Simulation summary

amorphous Si$_3$N$_4$ surface with 4.3 NH$_2$ nm⁻² and 4.3 NH nm⁻², reaction N-H* + MoCl5 → N-MoCl4* + HCl at a full inhibitor layer of 1,2,4-triazole (bound by triazole + NH2* → C2H2N3* + NH3; 3.4 per nm²), less one molecule per cell,, supercell area of 1.16 nm² / HSE06-D3(BJ)//r²SCAN+rVV10 (remark: not checked against measurements; an unconfirmed saddle; its edge-sharing tetrahedra may be unusually reactive; one patch of a glass that a learned potential made; the slab has a lower form) / TS energy relative to separated reactants -0.25 eV / energy barrier with respect to the adsorbed state 1.44 eV / shift of the transition-state energy by the inhibitor, inhibited less uninhibited surface, each at its best site 1.02 eV
bare (110) face of tungsten, reaction [CH3S]* + HfCp(NMe2)3 → NMe2* + [CH3S]Hf(C5H5)(NMe2)2 (HfCp(NMe2)3 = (cyclopentadienyl)tris(dimethylamido)hafnium) at a full inhibitor layer of methanethiol (bound by MeSH → CH3S* + ½ H2; 8.1 per nm²), supercell area of 1.48 nm² / r²SCAN+rVV10 (remark: not checked against measurements; from a constrained structure, not a true saddle) / TS energy relative to separated reactants 5.20 eV / energy barrier with respect to the adsorbed state 5.95 eV
porous organosilicate glass (SiCOH) with two methyl groups to three Si (modelled as Si27C18O45H54), reaction Si-O + HBr → Si-Br + H-O of one molecule with one Si-O bond, at one 1.61 Å bond picked as typical, with the attacked Si bonded to 4 O, and the leaving O to 2 Si at an angle of 143° to the bond / PBE0-D3(BJ) on r²SCAN+rVV10 geometries (remark: barely checked against measurements; the glass is a bond-switching model; probably about 0.2 eV too low, to judge by coupled cluster on molecules; the highest of 2 saddles) / energy of the transition state with respect to the separated reactants (free molecule and glass) 1.24 eV / activation energy E$_a$ from the lowest-energy pre-reaction state at the bond 1.65 eV
bare Cu(111), reaction HfI4 → HfI4* (between the inhibitors) at a full inhibitor layer of acetylacetone (enol) (bound by Hacac → C5H7O2* + ½ H2; 2.7 per nm²), 1.48 nm² cell / optB88-vdW//r²SCAN+rVV10 (remark: not checked against measurements; the inhibitors move aside, over an unknown barrier; the top may be a constrained point on the way into the layer) / TS energy relative to separated reactants -0.35 eV / energy barrier with respect to the adsorbed state 0.29 eV
OH-terminated amorphous HfO$_2$ (6.7 OH nm⁻²), reaction O-H* + HfCpCl3 → O-HfCl3* + CpH (HfCpCl3 = trichloro(cyclopentadienyl)hafnium) at a full inhibitor layer of bis(dimethylamino)dimethylsilane (bound by SiMe2(NMe2)2 + H* → SiC4H12N* + C2H7N; 1.7 per nm²), less one molecule per cell,, supercell area of 1.19 nm² / ωB97M-V//r²SCAN+rVV10 (remark: not checked against measurements; a higher saddle may lie on the way; an unconfirmed saddle; one patch of a glass that a learned potential made; other bonds change too) / TS energy relative to separated reactants -1.09 eV / energy barrier with respect to the adsorbed state 0.34 eV / shift of the transition-state energy by the inhibitor, inhibited less uninhibited surface, each at its best site 0.04 eV
OH-terminated amorphous SiO$_2$ (4.1 OH nm⁻²), reaction [C4H10O3P]* + Ru(PhEt)(Et-chd) → [C4H10O3P]Ru(PhEt)* + Et-chd (Ru(PhEt)(Et-chd) = (1-ethyl-1,4-cyclohexadiene)(ethylbenzene)ruthenium) at a full inhibitor layer of butylphosphonic acid (bound by BuPO3H2 + OH* → PC4H10O3* + H2O; 3.4 per nm²), less one molecule per cell,, supercell area of 1.45 nm² / rev-vdW-DF2//r²SCAN+rVV10 (remark: not checked against measurements; from a constrained structure, not a true saddle; one patch of a glass that a learned potential made; the constraint may raise the top; the products lie above the transition state; the slab has a lower form) / TS energy relative to separated reactants 1.71 eV
bare (0001) face of ruthenium, reaction [C4H10O3P]H* + RuCp2 → [C4H10O3P]Ru(C5H5)* + CpH (RuCp2 = bis(cyclopentadienyl)ruthenium) at a full inhibitor layer of butylphosphonic acid (bound by BuPO3H2 → PC4H10O3* + ½ H2; 5.7 per nm²), supercell area of 1.57 nm² / rev-vdW-DF2//r²SCAN+rVV10 (remark: not checked against measurements; from a constrained structure, not a true saddle; the reference layer relaxed to a lower form) / TS energy relative to separated reactants 7.49 eV / energy barrier with respect to the adsorbed state 7.99 eV
amorphous silicon nitride with 20 at.% incorporated H (SiN:H, simulated as Si$_{44}$N$_{62}$H$_{26}$), reaction Si-H + H2O → Si-OH + H2 of one molecule with one Si-H bond, for one reaction site picked to give a low-energy product, where H bonded to 1 Si is displaced from Si bonded to 1 H and 3 N, breaking a 1.48 Å bond / r²SCAN+rVV10 (remark: barely checked against measurements; the glass is a bond-switching model; probably about 0.2 eV too low, to judge by coupled cluster on molecules) / energy of the transition state with respect to the separated reactants (free molecule and glass) 1.21 eV / activation energy E$_a$ from the lowest-energy pre-reaction state at the bond 1.91 eV
OH-terminated amorphous TiO$_2$ (4.1 OH nm⁻²), reaction [C5H5N]H* + Ru(EtCp)2 → [C5H5N]Ru(EtCp)* + EtCpH (Ru(EtCp)2 = bis(ethylcyclopentadienyl)ruthenium) at a full inhibitor layer of pyridine (bound by pyridine + H* → C5H6N*; 1.4 per nm²), less one molecule per cell,, supercell area of 1.46 nm² / optB88-vdW//r²SCAN+rVV10 (remark: not checked against measurements; one patch of a glass that a learned potential made) / TS energy relative to separated reactants 0.86 eV / energy barrier with respect to the adsorbed state 2.00 eV / reaction energy to the adsorbed products, relative to the separated reactants -0.04 eV / reaction energy from the separated reactants to the separated products 0.61 eV
Si$_{30}$B$_8$O$_{72}$ model of borosilicate glass with four B for every 15 Si, reaction B-O + H2O → B-OH + H-O of one molecule with one B-O bond, at one 1.36 Å bond between the attacked B (bonded to 3 O) and the leaving O (bonded to 1 B and 1 Si, bond angle 141°), selected for its low transition state / rev-vdW-DF2 on r²SCAN+rVV10 geometries (remark: barely checked against measurements; the glass is a bond-switching model; probably about 0.2 eV too low, to judge by coupled cluster on molecules) / energy of the transition state with respect to the separated reactants (free molecule and glass) 0.33 eV / activation energy E$_a$ from the lowest-energy pre-reaction state at the bond 0.81 eV
hydroxylated m-ZrO$_2$(-111) with 4.5 bridging OH/nm², reaction [C4H11O3P]* + Ru(tmm)(CO)3 → [C4H11O3P]Ru(tmm)(CO)2* + CO (Ru(tmm)(CO)3 = tricarbonyl(trimethylenemethane)ruthenium) at a full inhibitor layer of butylphosphonic acid (bound by BuPO3H2 + OH* → PC4H10O3* + H2O; 4.5 per nm²), less one molecule per cell,, supercell area of 1.33 nm² / ωB97M-V//r²SCAN+rVV10 (remark: not checked against measurements; from a constrained structure, not a true saddle; the reference layer relaxed to a lower form) / TS energy relative to separated reactants 1.72 eV / energy barrier with respect to the adsorbed state 2.38 eV
clean (100) surface of TiN, reaction Ru(chd)(CO)3 → C9H7O3Ru* + H* (by C-H scission, on the surface's metal atoms; Ru(chd)(CO)3 = tricarbonyl(1,3-cyclohexadiene)ruthenium) at a full inhibitor layer of acetylacetone (enol) (bound by Hacac → C5H7O2* + ½ H2; 3.4 per nm²), less one molecule per cell,, supercell area of 1.78 nm² / r²SCAN+rVV10 (remark: not checked against measurements; from a constrained structure, not a true saddle) / TS energy relative to separated reactants 1.49 eV / shift of the transition-state energy by the inhibitor, inhibited less uninhibited surface, each at its best site 1.83 eV